Computed values

## LiHTaNbO6 [R3]
SCAN results
hole mass (harmonic mean over directions): 1.676 m_e

## orthorhombic Mo₃WS₈ [#25]
GFN1-xTB (tight binding) results
remark: doubtful: it relaxed to a cell whose proportions differ from the given one's by over 8%
hole mass (harmonic mean over directions): 0.943 m_e
shear modulus (Hill average): 27.88 GPa
Young's modulus (Hill average): 71.73 GPa
Poisson's ratio (Hill average): 0.286

## orthorhombic AlScYN₃ [#44]
GGA-PBEsol results
hole mass (harmonic mean over directions): 0.414 m_e

## TiGeO4 [Pmmm], -2% uniaxial strain along [100]
PW91 results
hole mass (harmonic mean over directions): 1.950 m_e

## orthorhombic V₂O₅ [#59], +2% [100] uniaxial strain
DFT-LDA results
hole mass (harmonic mean over directions): 1.767 m_e
energy relative to the unstrained cell: 3.172 meV/atom
uniaxial stress, positive in tension: 4.323 GPa

## tetragonal HfGeO₄ [#115]
TPSS results
remark: doubtful
hole mass (harmonic mean over directions): 1.628 m_e

## trigonal ScGe₂SbTe₅ [#156]
vdW-DF-cx results
hole mass (harmonic mean over directions): 0.095 m_e

## orthorhombic TiZrBa₂O₆ [#25]
r²SCAN results
remark: doubtful
hole mass (harmonic mean over directions): 1.335 m_e

## Ge₂PBr, atomically thin sheet
DFT-LDA results
hole mass (harmonic mean over directions): 0.359 m_e

## zinc-blende InP
revPBE results
hole mass (harmonic mean over directions): 0.095 m_e
measured: hole mass = 0.4 m_e (sphalerite)

## AuLi5Cl6 [R3], -1.2% uniaxial strain along [0001]
GGA-PBE results
remark: doubtful
hole mass (harmonic mean over directions): 2.594 m_e

## monoclinic Al₄SiO₈ [#12], under an applied pressure of 1.5 GPa
rev-vdW-DF2 results
hole mass (harmonic mean over directions): 6.196 m_e

## cubic BP [#216], cell parameters taken from BAs
r2SCAN+rVV10 results
hole mass (harmonic mean over directions): 0.262 m_e

## alpha-Ga4GeO8 [C2/m], +2.25% shear strain between [010] and [001]
GGA-PBEsol results
hole mass (harmonic mean over directions): 2.990 m_e
energy relative to the unstrained cell: 1.458 meV/atom
shear stress: 1.888 GPa

## monoclinic ZnMgO₂ [#8], +1.2% [010] uniaxial strain
r²SCAN results
remark: doubtful
hole mass (harmonic mean over directions): 0.969 m_e

## GaInSSe, atomically thin sheet, +1% equibiaxial in-plane strain
MS2 results
hole mass (harmonic mean over directions): 0.314 m_e